Calculated properties

Q: What does HSEsol give for YSc2Al (P4/mmm)?
A: The electronic density of states near the Fermi level (within about 0.4 eV) is 1.020 states/eV per atom.

Q: What does DFT-r2SCAN give for gallium replacing mercury in HgGeSe (P3m1) (dopant: Ga, 16.7%)?
A: The electronic density of states near the Fermi level (within about 0.4 eV) is 0.235 states/eV per atom.

Task: estimate the DFT-PBEsol result for a neutral Mg-on-Rh antisite in MgRhIn2 (Cmcm) (24-atom cell).
Answer: electronic density of states near the Fermi level (within about 0.4 eV) 0.403 states/eV per atom

Q: What does DFT-HSE06 give for MnFe2ZnN (P4/mmm)?
A: The electronic density of states near the Fermi level (within about 0.4 eV) is 0.265 states/eV per atom, the spin polarization near E_F is -48.74 % and the highest spin magnetic moment among all atomic sites is 3.516 Bohr magnetons.

Q: What does DFT-r2SCAN give for Ca2Rh4NiB4 (Fmmm) (remark: doubtful: the average over energy may be far from the value at the Fermi level itself, and can even change the other way)?
A: The electronic density of states near the Fermi level (within about 0.4 eV) is 0.172 states/eV per atom.

Q: What does HISS give for neutral antisite platinum on the lanthanum sublattice in La2Pt4Ga3Al (P-4m2) (supercell size: 30 atoms)?
A: The electronic density of states near the Fermi level (within about 0.4 eV) is 0.480 states/eV per atom.

Q: What does v2-sregTM give for a neutral zirconium monovacancy in MgZrGa6 (P4/mmm) (supercell size: 32 atoms)?
A: The electronic density of states near the Fermi level (within about 0.4 eV) is 0.388 states/eV per atom.

Q: What does DFT-PBEsol give for a neutral Au-on-Pd antisite (site 2 of 2) in Sr8Pd5Au (I-4) (28-atom cell)?
A: The electronic density of states near the Fermi level (within about 0.4 eV) is 0.487 states/eV per atom.

Task: estimate the DFT (LDA) result for aluminum replacing nickel in rhombohedral Ni3C (dopant: Al, 16.7%).
Answer: electronic density of states near the Fermi level (within about 0.4 eV) 0.395 states/eV per atom

Q: What does r2SCAN+SOC give for Nb3Mo5 (Im-3m)?
A: The electronic density of states near the Fermi level (within about 0.4 eV) is 0.545 states/eV per atom.

Q: What does HSE03 give for neutral antisite titanium on the tantalum sublattice in Ti2TaRuAl4 (Pmm2) (supercell size: 32 atoms)?
A: The electronic density of states near the Fermi level (within about 0.4 eV) is 0.532 states/eV per atom.

Task: estimate the r2SCAN+rVV10 result for Nb2Ir9Rh (P4/mmm).
Answer: electronic density of states near the Fermi level (within about 0.4 eV) 0.762 states/eV per atom

Q: What does DFT-HSE06 give for a neutral Hg-on-In antisite (next to 2 Hg and 4 Te) in In4HgTe3 (P2/c) (32-atom cell)?
A: The electronic density of states near the Fermi level (within about 0.4 eV) is 0.318 states/eV per atom.

Task: estimate the DFT-HSE06 result for molybdenum replacing hafnium in HfNb2P (Cmcm) (1 in every 6 substituted).
Answer: electronic density of states near the Fermi level (within about 0.4 eV) 0.319 states/eV per atom

Task: estimate the DFT-PBEsol result for Mo substituting for Sn in alpha-Sn (Fd-3m) (1 in 32).
Answer: electronic density of states near the Fermi level (within about 0.4 eV) 0.193 states/eV per atom, net magnetic moment of the simulation cell (spin only) 1.967 Bohr magnetons and highest spin magnetic moment among all atomic sites 1.551 Bohr magnetons

Task: estimate the DFT-r2SCAN result for copper replacing nickel in HfNi2Si2 (I4/mmm) (dopant: Cu, 10%).
Answer: electronic density of states near the Fermi level (within about 0.4 eV) 0.473 states/eV per atom